Cd6S2Se5Zn in #160, -3.6% biaxial strain in the (0001) plane by PBEsol => hole mass (harmonic mean over directions) 0.186 m_e, energy relative to the unstrained cell 21.07 meV/atom, mean in-plane stress, positive in tension -3.455 GPa
Ag2Cl4Zn in #5 by HSE06 => calculated band gap 3.7 eV